Simulation summary

* Ga-Zn-O in the amorphous phase (Ga:Zn at. ratio 1:5), Zn atom (bonded to 5 O; to 4 O without the defect; 3.67 Å from the defect) at interstitial H (charge -1; as H on metal; nearest metals Zn at 1.6 Å, Zn at 1.7 Å, Zn at 2.7 Å, Zn at 2.9 Å and Zn at 3.0 Å): r2SCAN (remark: not checked against measurements; a learned potential made the glass; usually not the lowest form at this charge; includes a lasting rearrangement of the glass; without the cell's charged background, about 0.2 eV higher per unit of positive charge; with the core hole its sign may differ) Zn 1s XPS binding energy shift (initial-state approximation) referenced to the mean of all Zn sites in the defect-free film -0.36 eV, initial-state ΔBE(Zn 1s) vs. the same atom without the defect -0.52 eV